Simulation summary

When B2NP (Cmm2) is calculated with PBE+D3(BJ) (remark: without LO-TO splitting), the maximum zone-center phonon frequency (no LO-TO splitting) is 1241 cm-1. We ran PBEsol on Pb3SnO (Pm-3m) (remark: without LO-TO splitting) and found that its maximum zone-center phonon frequency (no LO-TO splitting) is 101 cm-1. We ran PET-OMat-S (machine-learned potential) on Fe2Co3Ni3 (P4mm) (remark: without LO-TO splitting) and found that its maximum zone-center phonon frequency (no LO-TO splitting) is 278 cm-1. When CuSe3 (P4/mmm) is calculated with PBE+D3(BJ) (remark: without LO-TO splitting), the maximum zone-center phonon frequency (no LO-TO splitting) is 290 cm-1. When MgZnSe2 (P3m1) is calculated with PBEsol (remark: without LO-TO splitting), the maximum zone-center phonon frequency (no LO-TO splitting) is 292 cm-1. We ran PBE on Ga3AlAs4 (P3m1) (remark: without LO-TO splitting) and found that its maximum zone-center phonon frequency (no LO-TO splitting) is 354 cm-1. When MgCdZn3O5 (R3m) is calculated with SevenNet-l3i5+D3(BJ) (machine-learned potential) (remark: without LO-TO splitting), the maximum zone-center phonon frequency (no LO-TO splitting) is 598 cm-1. We ran PBE on Hg2Nb2O7 (Fd-3m) (+1% biaxial strain in the (001) plane) (remark: without LO-TO splitting) and found that its maximum zone-center phonon frequency (no LO-TO splitting) is 853 cm-1. We ran PET-OMAD-S (machine-learned potential) on Ti4CN3 (P4/mmm) (remark: without LO-TO splitting) and found that its maximum zone-center phonon frequency (no LO-TO splitting) is 655 cm-1. We ran PBEsol on InAlGa2As2Bi2 (Pm) (remark: without LO-TO splitting) and found that its maximum zone-center phonon frequency (no LO-TO splitting) is 332 cm-1. We ran PBEsol on Ba2HfO4 (I4/mmm) (-3% uniaxial strain along [001], other dimensions held) (remark: without LO-TO splitting) and found that its maximum zone-center phonon frequency (no LO-TO splitting) is 599 cm-1. We ran MACE-MPA-0 (machine-learned potential) on SrInPb (Pnma) (remark: without LO-TO splitting) and found that its maximum zone-center phonon frequency (no LO-TO splitting) is 99 cm-1. When Ta2Zr3MoC6 (P3m1) is calculated with PET-OMAD-S (machine-learned potential) (remark: without LO-TO splitting), the maximum zone-center phonon frequency (no LO-TO splitting) is 697 cm-1. We ran PBE+D3(BJ) on AgInCl4 (C2/m) (remark: without LO-TO splitting) and found that its maximum zone-center phonon frequency (no LO-TO splitting) is 280 cm-1. We ran PBEsol on SrRh2 (Fd-3m) (remark: without LO-TO splitting) and found that its maximum zone-center phonon frequency (no LO-TO splitting) is 226 cm-1. When Cu3Au-type MnPt3 (under 3 GPa pressure) is calculated with r2SCAN (remark: without LO-TO splitting), the maximum zone-center phonon frequency (no LO-TO splitting) is 218 cm-1.